Computed values

AlSr2Si2 [I4/mmm], wavelength: 555, thickness: 10
functional: PBEsol
color coordinate b*: -2
CIELAB chroma: 2
solar-weighted absorptance of a planar surface: 43 %
visible light transmittance of a film 10 nm thick: 36 %
hyperbolic bandwidth: 0.00 eV
difference in reflectivity between polarization directions at a wavelength of 555 nm: 45 points

Pt2SrGe2 [I4/mmm], wavelength: 633, thickness: 10
functional: r2SCAN
color coordinate b*: 15
CIELAB chroma: 15
solar-weighted absorptance of a planar surface: 40 %
visible light transmittance of a film 10 nm thick: 45 %
hyperbolic bandwidth: 0.00 eV
difference in reflectivity between polarization directions at a wavelength of 633 nm: 20 points

Ag4TeS7 [R3], wavelength: 633, thickness: 200
functional: PBEsol
color coordinate b*: -6
CIELAB chroma: 6
solar-weighted absorptance of a planar surface: 57 %
visible light transmittance of a film 200 nm thick: 1 %
hyperbolic bandwidth: 0.00 eV
difference in reflectivity between polarization directions at a wavelength of 633 nm: 5 points

Cu5NiY6Si6 [P-62m], wavelength: 633, thickness: 10
functional: PBEsol
color coordinate b*: 11
CIELAB chroma: 16
solar-weighted absorptance of a planar surface: 44 %
visible light transmittance of a film 10 nm thick: 48 %
hyperbolic bandwidth: 0.00 eV
difference in reflectivity between polarization directions at a wavelength of 633 nm: 14 points

Ni4ScP2 [P4_2/mnm], wavelength: 633, thickness: 10
functional: PBEsol
color coordinate b*: 3
CIELAB chroma: 5
solar-weighted absorptance of a planar surface: 42 %
visible light transmittance of a film 10 nm thick: 36 %
hyperbolic bandwidth: 0.00 eV
difference in reflectivity between polarization directions at a wavelength of 633 nm: 5 points

BaSr2Cu6Al3 [P-3m1], wavelength: 555, thickness: 10
functional: PBEsol
color coordinate b*: 22
CIELAB chroma: 23
solar-weighted absorptance of a planar surface: 34 %
visible light transmittance of a film 10 nm thick: 52 %
hyperbolic bandwidth: 0.00 eV
difference in reflectivity between polarization directions at a wavelength of 555 nm: 39 points

LiAcSb2Se [Cm], wavelength: 1064, thickness: 10
functional: r²SCAN+rVV10
color coordinate b*: 11
CIELAB chroma: 12
solar-weighted absorptance of a planar surface: 44 %
visible light transmittance of a film 10 nm thick: 56 %
hyperbolic bandwidth: 2.18 eV
difference in reflectivity between polarization directions at a wavelength of 1064 nm: 61 points

NiYSi [I4_1md], wavelength: 633, thickness: 10
functional: PBEsol
color coordinate b*: 21
CIELAB chroma: 22
solar-weighted absorptance of a planar surface: 40 %
visible light transmittance of a film 10 nm thick: 41 %
hyperbolic bandwidth: 0.00 eV
difference in reflectivity between polarization directions at a wavelength of 633 nm: 18 points

Lu3Ni3Pb2 [Cmcm], wavelength: 633, thickness: 10
functional: r²SCAN+rVV10
color coordinate b*: 5
CIELAB chroma: 5
solar-weighted absorptance of a planar surface: 38 %
visible light transmittance of a film 10 nm thick: 29 %
hyperbolic bandwidth: 0.00 eV
difference in reflectivity between polarization directions at a wavelength of 633 nm: 20 points

AuK2 [Fm-3m], wavelength: 633, thickness: 10
functional: PBE
color coordinate b*: 68
CIELAB chroma: 68
solar-weighted absorptance of a planar surface: 63 %
light transmittance τv for a 10-nm-thick layer: 83 %
hyperbolic bandwidth: 0.00 eV

Sr2C7P [P-1], wavelength: 633, thickness: 10
functional: r2SCAN
color coordinate b*: -11
CIELAB chroma: 11
solar-weighted absorptance of a planar surface: 65 %
visible light transmittance of a film 10 nm thick: 76 %
hyperbolic bandwidth: 1.16 eV
difference in reflectivity between polarization directions at a wavelength of 633 nm: 7 points

TlHgCa [P-6m2], wavelength: 633, thickness: 10
functional: PBEsol
color coordinate b*: 11
CIELAB chroma: 14
solar-weighted absorptance of a planar surface: 31 %
visible light transmittance of a film 10 nm thick: 33 %
hyperbolic bandwidth: 0.31 eV
difference in reflectivity between polarization directions at a wavelength of 633 nm: 2 points